Simulation summary

| Formula | System | Functional | Remark | Average bond length for the stretching mode [angstrom] |
|---|---|---|---|---|
| α-cristobalite SiO2(101) with a single-silanol density of 4.9 nm⁻² | band of the symmetric C-H stretch of CH3 bonded to O (one mode per cell) at the reacting site after the step O-HfCl3* + MeOH → O-HfCl2(OMe)* + HCl (earlier: HfCl4 binds at O-H and loses Cl as HCl), slab model with a cell area of 1.6 nm² | DFT (PBEsol) | the product may have lower forms | 1.105 |